Task: estimate the a calculation of effective masses (r²SCAN on HSE06's structure, without spin-orbit coupling) result for chalcopyrite AlAs<sub>2</sub>In.
Answer: smallest principal effective mass of holes 0.48 m₀, hole effective mass in the heaviest direction 0.50 m₀, separation ΔE between the top valence band and the next lower band at the hole band edge 0.02 eV, smallest splitting between the lowest and next conduction bands near the conduction band minimum 0.51 eV, minimum splitting between the top two valence bands near the VBM 0.00 eV and direction-averaged effective mass of electrons or holes, whichever is heavier (r2SCAN) 0.49 m₀

Q: What does a calculation of effective masses (r²SCAN on HSE06's structure, without spin-orbit coupling) give for cubic BCsHgO<sub>3</sub> in P2<sub>1</sub>3, cubic?
A: The smallest principal effective mass of holes is 3.69 m₀, the hole effective mass in the heaviest direction is 3.69 m₀, the separation ΔE between the top valence band and the next lower band at the hole band edge is 0.23 eV, the smallest splitting between the lowest and next conduction bands near the conduction band minimum is 2.51 eV, the minimum splitting between the top two valence bands near the VBM is 0.00 eV and the splitting between the spin-up and spin-down conduction band minima is 0.00 eV.

Q: What does a calculation of effective masses (r²SCAN on HSE06+D3's structure, without spin-orbit coupling) give for orthorhombic SSn in Pnma, orthorhombic?
A: The smallest principal effective mass of holes is 0.17 m₀, the hole effective mass in the heaviest direction is 1.70 m₀, the separation ΔE between the top valence band and the next lower band at the hole band edge is 0.44 eV, the smallest splitting between the lowest and next conduction bands near the conduction band minimum is 0.60 eV, the minimum splitting between the top two valence bands near the VBM is 0.00 eV and the splitting between the spin-up and spin-down conduction band minima is 0.00 eV.
In experiments on SSn (Pnma), the hole mass is 0.95 m_e (orthorhombic, density-of-states).

Q: What does a calculation of effective masses (r²SCAN on HSE06's structure, without spin-orbit coupling) give for beta-As<sub>2</sub>Mg<sub>3</sub> in P-3m1, trigonal?
A: The smallest principal effective mass of holes is 0.13 m₀, the hole effective mass in the heaviest direction is 1.35 m₀, the separation ΔE between the top valence band and the next lower band at the hole band edge is 0.54 eV, the smallest splitting between the lowest and next conduction bands near the conduction band minimum is 0.57 eV, the minimum splitting between the top two valence bands near the VBM is 0.45 eV and the splitting between the spin-up and spin-down conduction band minima is 0.00 eV.

Task: estimate the a calculation of effective masses (r²SCAN on HSE06+D3's structure, without spin-orbit coupling) result for GaTeCl in Pnnm.
Answer: smallest principal effective mass of holes 0.21 m₀, hole effective mass in the heaviest direction 2.35 m₀, separation ΔE between the top valence band and the next lower band at the hole band edge 0.17 eV, smallest splitting between the lowest and next conduction bands near the conduction band minimum 0.00 eV and minimum splitting between the top two valence bands near the VBM 0.00 eV

Task: estimate the a calculation of effective masses (r²SCAN on HSE06+D3's structure, without spin-orbit coupling) result for CuZnSeBr in Pmmn.
Answer: smallest principal effective mass of holes 0.34 m₀, hole effective mass in the heaviest direction 45.5 m₀, separation ΔE between the top valence band and the next lower band at the hole band edge 0.69 eV, smallest splitting between the lowest and next conduction bands near the conduction band minimum 1.76 eV and minimum splitting between the top two valence bands near the VBM 0.60 eV

Task: estimate the a calculation of effective masses (r²SCAN on HSE06's structure, without spin-orbit coupling) result for rhombohedral CdMgS<sub>2</sub> in R-3m, rhombohedral.
Answer: smallest principal effective mass of holes 0.98 m₀, hole effective mass in the heaviest direction 1.24 m₀, separation ΔE between the top valence band and the next lower band at the hole band edge 0.00 eV, minimum same-k energy spacing from the lowest conduction band to the next near the conduction band minimum in r²SCAN 2.53 eV and minimum splitting between the top two valence bands near the VBM 0.00 eV

Task: estimate the a calculation of effective masses (r²SCAN on HSE06's structure, without spin-orbit coupling) result for orthorhombic AgCa<sub>2</sub>NaSb<sub>2</sub> in Pmn2<sub>1</sub>, orthorhombic.
Answer: smallest principal effective mass of holes 0.15 m₀, hole effective mass in the heaviest direction 0.94 m₀, separation ΔE between the top valence band and the next lower band at the hole band edge 0.09 eV, smallest splitting between the lowest and next conduction bands near the conduction band minimum 0.00 eV, minimum splitting between the top two valence bands near the VBM 0.00 eV and direction-averaged effective mass of electrons or holes, whichever is heavier (r2SCAN) 0.37 m₀

Q: What does a calculation of effective masses (r²SCAN on HSE06's structure, without spin-orbit coupling) give for SiSeS in Cmmm?
A: The smallest principal effective mass of holes is 1.13 m₀, the hole effective mass in the heaviest direction is 2.98 m₀, the hole DOS mass is 1.92 m₀, the separation ΔE between the top valence band and the next lower band at the hole band edge is 1.43 eV and the minimum splitting between the top two valence bands near the VBM is 1.18 eV.

Task: estimate the a calculation of effective masses (r²SCAN on HSE06's structure, without spin-orbit coupling) result for fergusonite NbO<sub>4</sub>Y.
Answer: smallest principal effective mass of holes 1.30 m₀, hole effective mass in the heaviest direction 6.14 m₀, separation ΔE between the top valence band and the next lower band at the hole band edge 0.36 eV, smallest splitting between the lowest and next conduction bands near the conduction band minimum 0.00 eV, minimum splitting between the top two valence bands near the VBM 0.15 eV and splitting between the spin-up and spin-down conduction band minima 0.00 eV

Task: estimate the a calculation of effective masses (r²SCAN on HSE06's structure, without spin-orbit coupling) result for rhombohedral CN<sub>2</sub>Zn in R-3m, rhombohedral.
Answer: smallest principal effective mass of holes 0.58 m₀, hole effective mass in the heaviest direction 1.12 m₀, separation ΔE between the top valence band and the next lower band at the hole band edge 2.34 eV, minimum same-k energy spacing from the lowest conduction band to the next near the conduction band minimum in r²SCAN 4.35 eV and minimum splitting between the top two valence bands near the VBM 0.00 eV

Q: What does a calculation of effective masses (r²SCAN on HSE06's structure, without spin-orbit coupling) give for cubic Cs<sub>2</sub>H<sub>6</sub>RhTl in Fm-3m, cubic?
A: The smallest principal effective mass of holes is 6.33 m₀, the hole effective mass in the heaviest direction is 6.33 m₀, the separation ΔE between the top valence band and the next lower band at the hole band edge is 0.12 eV, the smallest splitting between the lowest and next conduction bands near the conduction band minimum is 0.00 eV, the minimum splitting between the top two valence bands near the VBM is 0.00 eV and the splitting between the spin-up and spin-down conduction band minima is 0.00 eV.

Task: estimate the a calculation of effective masses (r²SCAN on HSE06's structure, without spin-orbit coupling) result for cubic CdO2 in Pa-3.
Answer: smallest principal effective mass of holes 1.24 m₀, hole effective mass in the heaviest direction 1.24 m₀, separation ΔE between the top valence band and the next lower band at the hole band edge 0.00 eV, smallest splitting between the lowest and next conduction bands near the conduction band minimum 1.42 eV and minimum splitting between the top two valence bands near the VBM 0.00 eV

Q: What does a calculation of effective masses (r²SCAN on HSE06's structure, without spin-orbit coupling) give for tetragonal AgAs<sub>2</sub>Li<sub>5</sub> in P-4m2, tetragonal?
A: The smallest principal effective mass of holes is 0.31 m₀, the hole effective mass in the heaviest direction is 0.38 m₀, the separation ΔE between the top valence band and the next lower band at the hole band edge is 0.00 eV, the smallest splitting between the lowest and next conduction bands near the conduction band minimum is 0.00 eV, the minimum splitting between the top two valence bands near the VBM is 0.00 eV and the direction-averaged effective mass of electrons or holes, whichever is heavier (r2SCAN) is 0.33 m₀.

Task: estimate the a calculation of effective masses (r²SCAN on HSE06's structure, without spin-orbit coupling) result for NaLiSnTeO6 in R3.
Answer: smallest principal effective mass of holes 3.06 m₀, hole effective mass in the heaviest direction 6.56 m₀, separation ΔE between the top valence band and the next lower band at the hole band edge 0.05 eV, minimum same-k energy spacing from the lowest conduction band to the next near the conduction band minimum in r²SCAN 5.00 eV and minimum splitting between the top two valence bands near the VBM 0.00 eV

Task: estimate the a calculation of effective masses (r²SCAN on HSE06's structure, without spin-orbit coupling) result for K2NiF4-type Ca<sub>2</sub>GeO<sub>4</sub>.
Answer: smallest principal effective mass of holes 0.80 m₀, hole effective mass in the heaviest direction 2.33 m₀, separation ΔE between the top valence band and the next lower band at the hole band edge 0.25 eV, minimum same-k energy spacing from the lowest conduction band to the next near the conduction band minimum in r²SCAN 1.42 eV and minimum splitting between the top two valence bands near the VBM 0.16 eV